| Crystal | Space group | System | Theory | Remark | Result |
|---|---|---|---|---|---|
| GeGaSbTe$_4$ | I$\bar{4}$m2 | - | DFT (LDA) | doubtful | density of states within about 0.2 eV of the Fermi energy 0.376 states/eV per atom |
| Sb$_2$SeTe$_2$ | C2/m | - | DFT (LDA) | - | E$_{form}$ -0.1 eV per atom |
| RuCoPtSi6 | Imm2 | +0.75% biaxial strain in the (100) plane | DFT (LDA) | - | density of states within about 0.2 eV of the Fermi energy 0.251 states/eV per atom |
| Nb4ZrN5 | R-3m | - | DFT-PBEsol | - | crystallographic density D$_x$ 8.253 g/cm³; mean distance to the closest neighbouring atom 2.196 Å; a 3.118 Å; c 38.20 Å; mean Nb-site bond distance (CN = 6) 2.196 Å |
| GeZrO$_4$ | P$\bar{4}$m2 | - | DFT-PBEsol | - | frequency of the lowest Γ-point optical mode (negative values denote imaginary frequencies) -79.22 cm^-1 |
| ordered Sn$_{0.5}$Ge$_{0.5}$Pb$_3$ | P$\bar{4}$2m | +1.5% equibiaxial strain in (001), other strain components zero | DFT-PBE | - | density of states within about 0.2 eV of the Fermi energy 0.301 states/eV per atom; strain energy 3.416 meV atom⁻¹; mean in-plane stress σ$_∥$ (positive = tensile) 0.842 GPa |
| CuAu-I-type PtMn | - | - | revPBE | - | net magnetic moment μ 0.0 μB per atom |
| ordered Ge$_{0.375}$Si$_{0.625}$ | Cm | +3% uniaxial deformation along [100], cell otherwise fixed | GFN1-xTB (tight binding) | - | strain energy 8.611 meV atom⁻¹; uniaxial tensile stress (negative in compression) 3.895 GPa |
| PbHgSe2 | P-6m2 | at 2 GPa | PBE+D3(BJ) | - | a 4.276 Å; c 16.05 Å; crystallographic density D$_x$ 7.393 g/cm³; mean distance to the closest neighbouring atom 2.703 Å; shortest bond length from Pb to its first coordination sphere 2.837 Å; maximum distance from Pb to its first-shell neighbors 2.837 Å |
| ordered Ba$_{0.5}$Sr$_{0.5}$TiO$_3$ | P4/mmm | +3% equibiaxial strain in (001), other strain components zero | rigid-ion Morse (force field) | - | strain energy 23.15 meV atom⁻¹; mean in-plane stress σ$_∥$ (positive = tensile) 9.152 GPa |
| SrCaZrTiO6 | I-4 | - | DFT-PBEsol | - | calculated electronic band gap 2.9 eV |
| GaAlO$_3$ | Cm | biaxial ε$_∥$ = -2.25%, (100) plane | DFT-PBEsol | - | maximum distance from Ga to its first-shell neighbors 2.070 Å; (100) out-of-plane strain 2.674 % |
| ZrTe$_2$ | P$\bar{3}$m1 | P = 2 GPa | r²SCAN+rVV10 | - | calculated electronic band gap 0.0 eV |
| Na$_8$Ti$_3$SnO$_{12}$ | C2 | P = 8 GPa | DFT-PBEsol | - | calculated electronic band gap 3.2 eV |
| YSc2AlN4 | I4/mmm | +1% uniaxial strain along [100] | DFT-PBEsol | - | strain energy 1.009 meV atom⁻¹; uniaxial tensile stress (negative in compression) 2.935 GPa |
| Cd$_2$AsCl | R3m | - | optB88-vdW | - | E$_{form}$ -0.5 eV per atom |
| Ge3Si | R3m | +2.4% shear strain between [0001] and [11-20] | DFT-PBEsol | - | strain energy 1.881 meV atom⁻¹; shear stress τ 1.131 GPa |
| ordered Cd$_{0.2}$Zn$_{0.8}$Se | I$\bar{4}$m2 | +1.6% strain applied along the [110] axis | DFT-PBE | - | strain energy 0.751 meV atom⁻¹; uniaxial tensile stress (negative in compression) 0.681 GPa |
| LiICl$_2$ | R$\bar{3}$m | - | PBE+D4 | - | calculated electronic band gap 1.5 eV |
| BaSe3 | P-421m | -3% uniaxial strain along [100] | DFT-PBEsol | without LO-TO splitting | highest Γ-point phonon frequency 246 cm^-1 |
| TiPbPBr | - | 2D form | DFT-PBEsol | - | E$_{form}$ -0.6 eV per atom |
| NaInF$_4$ | R$\bar{3}$m | - | PET-MAD-S 1.6 (machine-learned potential) | - | Hill-averaged shear modulus G$_H$ 28.62 GPa; VRH Young's modulus 75.46 GPa; elastic stiffness constant C$_{11}$ 125.0 GPa; elastic stiffness constant C$_{12}$ 70.92 GPa; elastic stiffness constant C$_{13}$ 40.67 GPa; elastic stiffness constant C$_{33}$ 89.03 GPa |
| HfWTi$_2$O$_8$ | P$\bar{4}$m2 | +3% equibiaxial strain in (110), other strain components zero | DFT-PBEsol | doubtful | density of states within about 0.4 eV of the Fermi energy 0.457 states/eV per atom; spin polarisation in the vicinity of the Fermi level 53.77 % |
| Pb2HfTiO6 | P4mm | - | HSEsol | - | calculated electronic band gap 3.7 eV |
| HfTiS6 | - | sheet | DFT-PBEsol | - | hole effective mass m$_h$* harmonically averaged over directions 0.425 m0 |
| Ba$_2$PbZr$_3$O$_9$ | P4/mmm | - | MACE-MPA-0 (machine-learned potential) | - | atomic volume 15 Å3/atom |
| TaSe$_2$ | R$\bar{3}$m | - | PBE+D3(BJ) | - | frequency of the lowest Γ-point optical mode (negative values denote imaginary frequencies) 153.6 cm^-1 |
| Fe | I4/mmm | +4.5% shear, axes [100] and [001] | DFT-PBE | - | mean distance to the closest neighbouring atom 2.419 Å; shortest bond length from Fe to its first coordination sphere 2.419 Å; maximum distance from Fe to its first-shell neighbors 2.552 Å |
| ScVSi$_2$ | Pmma | - | DFT-PBE | - | density of states within about 0.2 eV of the Fermi energy 0.882 states/eV per atom |
| W$_2$MoO$_9$ | P4/mmm | - | PET-OMAD-S (machine-learned potential) | - | atomic volume 14 Å3/atom |
| SnGeTe2 | Cm | +2.25% biaxial strain in the (001) plane | GW (G0W0 from PBE) | doubtful: the step to a band edge, which was taken from another method's bands, may not hold here | calculated minimum direct energy gap 0.414 eV |
| Al$_2$Bi$_2$Te$_3$ | R$\bar{3}$m | - | DFT (LDA) | - | E$_{form}$ -0.3 eV per atom |